Simulation summary

| crystal | space group | theory | calculated E_gap [eV] |
|---|---|---|---|
| MnInAlF6 | P312 | HSE06 | 4.8 |
| K6SbO5Br | F-43m | r2SCAN+rVV10 | 1.5 |